Computed values

MgAl2O4 with an amorphous structure, reaction Mg-O + HF → Mg-F + H-O of one molecule with one Mg-O bond, typical site, 2.32 Å Mg–O bond between the attacked Mg (bonded to 6 O) and the leaving O (bonded to 2 Al and 2 Mg, at 84°, 91° and 134° to the bond), molecule absent by r2SCAN+rVV10 (remark: a learned potential made the glass) => Bader charge on the attacked Mg atom 1.70 e, QTAIM charge of the leaving O atom -1.68 e